First-principles data

r²SCAN run on m-HfO2, N_O-Ba_Hf, charge state +3, at the O site coordinated by 3 Hf at 2.04–2.14 Å (remark: such values missed their lab check) finished: initial-state O 1s binding-energy shift from the perfect crystal (one atom 1.7 Å from the defect's centre) = 4.60 eV, initial-state O 1s binding-energy shift from the perfect crystal (one atom 1.8 Å from the defect's centre) = 4.64 eV, initial-state O 1s binding-energy shift from the perfect crystal (one atom 2.9 Å from the defect's centre, the lower in value of 2 sorts there) = 0.19 eV, initial-state O 1s binding-energy shift from the perfect crystal (one atom 2.9 Å from the defect's centre, the higher in value of 2 sorts there) = 1.11 eV, initial-state O 1s binding-energy shift from the perfect crystal (one atom 3.0 Å from the defect's centre) = 0.26 eV, initial-state O 1s binding-energy shift from the perfect crystal (one atom 3.2 Å from the defect's centre, the lower in value of 2 sorts there) = 0.17 eV